First-principles data

compound & method & remark & desorption rate constant at 200 °C, log10(k/s⁻¹) & desorption rate constant at 300 °C, log10(k/s⁻¹) & desorption rate constant at 400 °C, log10(k/s⁻¹) \\
\hline
Al(C₂H₅)I₂ adsorbed on Al-terminated γ-TiAl(110) & detailed balance with unit sticking on rev-vdW-DF2 & this method missed its lab check on binding energies; some starts fell apart, so it may be short-lived & -2.4 & 1.1 & 3.5 \\